Computed values

r²SCAN+rVV10 predicts that a (10-10)-oriented surface of La₆RhCo₂ [P-31m] (12.1 Å thin film) has a specific surface energy of 1.1 J/m2. GGA-PBEsol gives a (1 0 1)-oriented surface of CoNi₅ [P4/mmm] (4.8 Å thin film) a work function Φ of 4.7 eV. DFT-LDA gives S substituting for As in NiAs-type AlAs [P63/mmc] (16.7% S) a density of electronic states g(E) within roughly 0.4 eV on either side of the Fermi level of 0.169 states/eV per atom. DFT-LDA predicts that Zn6AgTi7O21 [R3] (far pair) has a total spin moment per cell of 2 μB and a maximum spin magnetic moment on a single atom of 0.638 μB.